Calculated properties

Compound, Symmetry, Case, Theory, Lowest optical phonon at the zone centre (negative if imaginary) [cm⁻¹], Mean electronic relative permittivity, Long-wavelength refractive index (mean over directions)
KNaH2, "P4/mmm, No. 123", +1.5% shear strain between [110] and [001], DFT-LDA, -45.44, 3.239, 1.800